crystal; space group; functional; result
AlGa2PAs2; I-4m2; PBEsol; "elastic stiffness constant C13 54.31 GPa; elastic stiffness constant C33 117.0 GPa; elastic stiffness constant C44 56.42 GPa; Hill-averaged Poisson ratio 0.252; Vickers hardness (empirical model) 6.739 GPa; isotropic aggregate V_P 5.536 km/s"
Sn2CuPd; P-3m1; PBEsol; "elastic stiffness constant C13 80.59 GPa; elastic stiffness constant C33 170.9 GPa; elastic stiffness constant C44 62.83 GPa; direction-averaged Drude plasma frequency 7.289 eV; basal-plane Drude plasma energy ħω_p 7.761 eV; ω_p ∥ c 6.237 eV"